## Pd₃Cu₁₃ (Amm2), neutral Pd on the Cu site (PdCu) (site 5 of 7), 32-atom cell, Pd-rich
LDA results
remark: doubtful: it includes the strain energy of another functional's geometry
formation energy: -0.28 eV

## W₂Mo₃S₄Se₆ (Cm), neutral missing S atom (VS) (site 1 of 4), 30-atom cell, from the pure elements
rVV10 results
formation energy: 3.07 eV

## Hf₃NbV₈ (Cm), neutral H at an interstitial site (Hᵢ), 36-atom cell, from the pure elements
LDA results
remark: doubtful: it includes the strain energy of another functional's geometry
formation energy: -1.32 eV

## WMoRh₂Co₄ (Amm2), neutral Co on the W site (CoW), 32-atom cell, from the pure elements
GGA-PBEsol results
formation energy: 1.43 eV

## ScAl₅N₆ (P3m1), neutral missing Al atom (VAl) (site 3 of 5), 48-atom cell, from the pure elements
r²SCAN results
formation energy: 9.11 eV

## Co₆Ni₃Cu (Amm2), neutral missing Ni atom (VNi) (next to 8 Co, 2 Cu and 2 Ni), 30-atom cell, from the pure elements
r²SCAN results
formation energy: 1.71 eV

## Nb5Mo3 (P4/mmm), neutral C interstitial, 32-atom cell, Nb-rich
r²SCAN results
formation energy: 0.07 eV

## ScInAlN₃ (P3m1), neutral Sc on the Al site (ScAl) (site 2 of 2), 36-atom cell, from the pure elements
GGA-PBEsol results
formation energy: -1.22 eV

## Hf3FeCo2 (P-3m1), neutral Co vacancy (site 3 of 3), 36-atom cell, from the pure elements
r2SCAN+rVV10 results
remark: doubtful: it includes the strain energy of another functional's geometry
formation energy: 2.13 eV

## CoNbGe₂ (P4/nmm), neutral Ge on the Co site (GeCo), 32-atom cell, from the pure elements
r²SCAN results
formation energy: 1.09 eV

## Mn₄ZnGaC₂ (P-6m2), neutral missing Ga atom (VGa), 32-atom cell, from the pure elements
r2SCAN+rVV10 results
formation energy: 2.01 eV

## In₃AlAs₃Sb (Pm), neutral In on the Sb site (InSb), 32-atom cell, from the pure elements
GGA-PBEsol results
formation energy: 1.40 eV

## Mg3Ru (I4/mmm), neutral Ru vacancy, 32-atom cell, Ru-rich
r2SCAN+SOC results
remark: doubtful: it includes the strain energy of another functional's geometry
formation energy: 0.41 eV

## RbFeSe₂ (C2/c), neutral missing Se atom (VSe), 32-atom cell, from the pure elements
GGA-PBEsol results
formation energy: 2.10 eV

## GdPd₂O₄ (I4₁/a), neutral Gd on the Pd site (GdPd), 28-atom cell, from the pure elements
r²SCAN results
formation energy: -6.06 eV

## RbNaTeBr₆ (P312), neutral O at an interstitial site (Oᵢ), 27-atom cell, from the pure elements
HSE results
remark: doubtful: it includes the strain energy of another functional's geometry
formation energy: 0.33 eV

## Y₂Pt₄NiAl₃ (P-4m2), neutral missing Pt atom (VPt) (site 3 of 3), 30-atom cell, from the pure elements
HSE results
remark: doubtful: it includes the strain energy of another functional's geometry
formation energy: 2.52 eV

## In2AlN2As (Imm2), neutral N-on-As antisite, 30-atom cell, from the pure elements
r²SCAN results
formation energy: -0.12 eV

## Tl₂Cr₂PbO₈ (R-3m), neutral missing Cr atom (VCr), 26-atom cell, from the pure elements
r2SCAN+rVV10 results
formation energy: 10.99 eV

## Hf6PtIn2 (P-62m), neutral In vacancy, 27-atom cell, from the pure elements
GGA-PBEsol results
formation energy: 2.72 eV

## Hg₃Zn₃S₂Se₄ (P3m1), neutral Hg on the Zn site (HgZn) (site 3 of 3), 48-atom cell, from the pure elements
r²SCAN results
formation energy: 1.30 eV

## BaIr (P6₃/mmc), neutral missing Ir atom (VIr) (site 1 of 2), 32-atom cell, Ir-rich
r2SCAN+SOC results
remark: doubtful: it includes the strain energy of another functional's geometry
formation energy: 1.58 eV

## MoReS₂Te₂ (Imm2), neutral missing Mo atom (VMo), 24-atom cell, from the pure elements
r²SCAN results
formation energy: 2.87 eV

## NaNiF3 (Cmcm), neutral F vacancy (site 1 of 2), 30-atom cell, from the pure elements
GGA-PBEsol results
remark: not the ground state
formation energy: 4.29 eV

## Ca₅CoO₆ (C2/m), neutral H at an interstitial site (Hᵢ), 36-atom cell, from the pure elements
LDA results
remark: doubtful: it includes the strain energy of another functional's geometry
formation energy: -0.17 eV

## Al₂SnO₅ (Cmcm), neutral missing O atom (VO) (next to 2 Al and 1 Sn), 48-atom cell, from the pure elements
r²SCAN results
formation energy: 4.04 eV

## Ti₃Cr₂Si₃ (P6₃/mcm), neutral H at an interstitial site (Hᵢ), 32-atom cell, from the pure elements
r2SCAN+rVV10 results
formation energy: -0.58 eV

## γ-PbGe₄O₉, neutral Pb on the Ge site (PbGe) (site 2 of 3), 28-atom cell, from the pure elements
r²SCAN results
remark: doubtful
formation energy: 3.43 eV

## ordered Ga₀.₅Al₀.₅Sb (R3m), neutral missing Al atom (VAl) (site 2 of 2), 32-atom cell, from the pure elements
PET-OMat-S (machine-learned potential) results
formation energy: 2.17 eV

## CuAl₇ (P1), neutral missing Al atom (VAl) (next to 8 Al and 4 Cu), 32-atom cell, Al-rich
HSE results
remark: doubtful: it includes the strain energy of another functional's geometry
formation energy: 0.54 eV

## In₅GaP₅As (Pmm2), neutral missing In atom (VIn) (site 5 of 5), 24-atom cell, from the pure elements
GGA-PBEsol results
formation energy: 3.19 eV

## Mg₇InSn₂ (I4/mmm), neutral missing Sn atom (VSn), 30-atom cell, from the pure elements
GGA-PBEsol results
formation energy: 1.79 eV